At the r2SCAN with HSE06 band edges level, a Ce<sub>Ga</sub> center in monoclinic gallium sesquioxide (on the 4i site with 6 O neighbours at a mean 2.00 Å) (remark: a further charge may be stable; not checked against measurements) shows an upper limit of the stable charge-state range of 1 e and a q<sub>min</sub> (lowest stable charge state) of 0.00 e.

At the DD-RSH-CAM level, a Fe<sub>Cd</sub> center in wurtzite cadmium(II) selenide (remark: this method missed its lab check) shows an upper limit of the stable charge-state range of 1 e and a q<sub>min</sub> (lowest stable charge state) of 0.00 e.

At the DFT-HSE06 level, a Cu<sub>In</sub> center in AlIn<sub>3</sub>As<sub>4</sub> (P-43m, #215) (an ordered alloy) (remark: this method missed its lab check) shows an upper limit of the stable charge-state range of 0.00 e and a q<sub>min</sub> (lowest stable charge state) of -2 e.

At the r2SCAN+rVV10 with HSE06 band edges level, a K<sub>i</sub> center in cubic indium monophosphide (F-43m, #216) (remark: a lower state may be missing) shows an upper limit of the stable charge-state range of 1 e and a q<sub>min</sub> (lowest stable charge state) of 0.00 e.

At the r2SCAN with HSE06 band edges level, Ir on Al's site in zinc-blende AlAs (F-43m) shows an upper limit of the stable charge-state range of 2 e and a q<sub>min</sub> (lowest stable charge state) of -1 e.

According to DFT-HSE06, Cu on Cd's site in zinc-blende CdS (F-43m) (remark: a further charge may be stable; this method missed its lab check) has an upper limit of the stable charge-state range of 0.00 e and a q<sub>min</sub> (lowest stable charge state) of -1 e.

At the DFT-HSE06 level, an Er<sub>Zr</sub> center in polar orthorhombic zirconium(IV) oxide (remark: not checked against measurements) shows an upper limit of the stable charge-state range of 1 e and a q<sub>min</sub> (lowest stable charge state) of -1 e.

At the DFT-HSE06 level, a Zn<sub>i</sub> center in β-trisilicon tetranitride (remark: a lower state may be missing; this method missed its lab check) shows an upper limit of the stable charge-state range of 2 e and a q<sub>min</sub> (lowest stable charge state) of -2 e.

At the r2SCAN with HSE06 band edges level, a Re<sub>Sc</sub> center in Al<sub>7</sub>ScN<sub>8</sub> (Cm, #8) (an ordered alloy) (remark: the carriers may be the host's own; a charge may not be stable) shows an upper limit of the stable charge-state range of 4 e.

At the r2SCAN with HSE06 band edges level, an Ar<sub>i</sub> center in anatase (titanium(IV) oxide) (remark: the carriers may be the host's own; a lower state may be missing; the guest may have taken a host atom's site) shows an upper limit of the stable charge-state range of 2 e.

At the DD-RSH-CAM level, a Cl<sub>O</sub> center in B-ditantalum pentoxide (on the 4e site with 2 Ta neighbours at a mean 1.91 Å) (remark: a further charge may be stable; this method missed its lab check) shows an upper limit of the stable charge-state range of 1 e and a q<sub>min</sub> (lowest stable charge state) of 0.00 e.

According to r2SCAN with HSE06 band edges, a C<sub>Li</sub> center in ferroelectric lithium metatantalate (R3c, #161) (remark: a further charge may be stable) has an upper limit of the stable charge-state range of 3 e and a q<sub>min</sub> (lowest stable charge state) of 1 e.

According to DD-RSH-CAM, an Au<sub>Zr</sub> center in hafnium zirconate (HfZrO<sub>4</sub>) (P2<sub>1</sub>, #4) (an ordered alloy) has an upper limit of the stable charge-state range of 1 e and a q<sub>min</sub> (lowest stable charge state) of -3 e.

At the DFT-HSE06 level, Ta on Ge's site in α-GeTe (R3m) (remark: a charge may not be stable; a further charge may be stable; this method missed its lab check) shows an upper limit of the stable charge-state range of 3 e.

According to r2SCAN with HSE06 band edges, a P<sub>Si</sub> center in β-carborundum (remark: a further charge may be stable; this method missed its lab check) has an upper limit of the stable charge-state range of 1 e and a q<sub>min</sub> (lowest stable charge state) of 0.00 e.

At the DFT-HSE06 level, interstitial Zn in CaF2 (Fm-3m) (remark: a lower state may be missing; a further charge may be stable; this method missed its lab check) shows an upper limit of the stable charge-state range of 2 e and a q<sub>min</sub> (lowest stable charge state) of -2 e.

At the DFT-HSE06 level, a Mn<sub>i</sub> center in GeSi<sub>3</sub> (P-4m2, #115) (an ordered alloy) (remark: a lower state may be missing; a further charge may be stable; this method missed its lab check) shows an upper limit of the stable charge-state range of 2 e and a q<sub>min</sub> (lowest stable charge state) of 0.00 e.

At the DD-RSH-CAM level, Mg on B's site in BN (F-43m) (remark: this method missed its lab check) shows an upper limit of the stable charge-state range of 1 e and a q<sub>min</sub> (lowest stable charge state) of -1 e.

At the DFT-HSE06 level, a Hf<sub>In</sub> center in IGZO (ZnInGaO<sub>4</sub>) (R3m, #160) (remark: a further charge may be stable; this method missed its lab check) shows an upper limit of the stable charge-state range of 1 e and a q<sub>min</sub> (lowest stable charge state) of 0.00 e.

According to DFT-HSE06, monolayer 2H-MoTe<sub>2</sub>:V (free-standing), V on the Mo site with an adjacent vacancy of Te (remark: a charge is only barely stable) has a largest stable q (signed) of 1 e and a q<sub>min</sub> (stable charge states) of -2 e.

According to DFT-HSE06, a P<sub>i</sub> center in Al<sub>7</sub>InN<sub>8</sub> (Cm, #8) (an ordered alloy) (remark: a lower state may be missing; the guest may have taken a host atom's site; this method missed its lab check) has an upper limit of the stable charge-state range of 5 e.

At the r2SCAN with HSE06 band edges level, a Mg<sub>i</sub> center in α-quartz germanium(IV) oxide (P3<sub>1</sub>21, #152) (remark: a further charge may be stable; a lower state may be missing) shows an upper limit of the stable charge-state range of 2 e and a q<sub>min</sub> (lowest stable charge state) of 0.00 e.

According to DFT-HSE06, a Cl<sub>S</sub> center in 1T-hafnium(IV) sulfide (remark: a further charge may be stable; this method missed its lab check) has an upper limit of the stable charge-state range of 1 e and a q<sub>min</sub> (lowest stable charge state) of 0.00 e.

At the DD-RSH-CAM level, a Ti<sub>Zn</sub> center in sphalerite zinc telluride (remark: this method missed its lab check) shows an upper limit of the stable charge-state range of 1 e and a q<sub>min</sub> (lowest stable charge state) of 0.00 e.

According to DFT-HSE06, intralayer Ni interstitial in free-standing monolayer 1T-SnS<sub>2</sub> (remark: a further charge may be stable) has a largest stable q (signed) of 2 e and a q<sub>min</sub> (stable charge states) of 0.00 e.

According to DFT-HSE06, an Y<sub>Sr</sub> center in cubic strontium titanium trioxide (Pm-3m, #221) (remark: a further charge may be stable; this method missed its lab check) has an upper limit of the stable charge-state range of 1 e and a q<sub>min</sub> (lowest stable charge state) of 0.00 e.

According to DD-RSH-CAM, an Au<sub>In</sub> center in ZB indium monoarsenide (remark: a further charge may be stable; this method missed its lab check) has an upper limit of the stable charge-state range of 0.00 e and a q<sub>min</sub> (lowest stable charge state) of -1 e.

At the DD-RSH-CAM level, a Ta<sub>In</sub> center in zinc-blende indium monoantimonide (remark: this method missed its lab check) shows an upper limit of the stable charge-state range of 1 e and a q<sub>min</sub> (lowest stable charge state) of 0.00 e.

According to r2SCAN with HSE06 band edges, a Mg<sub>i</sub> center in alpha-aluminum(III) oxide (remark: a lower state may be missing; a further charge may be stable) has an upper limit of the stable charge-state range of 2 e and a q<sub>min</sub> (lowest stable charge state) of 1 e.

According to DFT-HSE06, a N<sub>i</sub> center in monoclinic hafnium(IV) oxide (remark: a lower state may be missing; a further charge may be stable; this method missed its lab check) has an upper limit of the stable charge-state range of 3 e.

At the r2SCAN+rVV10 with HSE06 band edges level, a C<sub>Ge</sub> center in cristobalite-like germanium(IV) selenide (I-42d, #122) (remark: a further charge may be stable) shows an upper limit of the stable charge-state range of 0.00 e.

According to DFT-HSE06, a vacancy of In beside a vacancy of Se in free-standing monolayer InSe has a largest stable q (signed) of 1 e and a q<sub>min</sub> (stable charge states) of -1 e.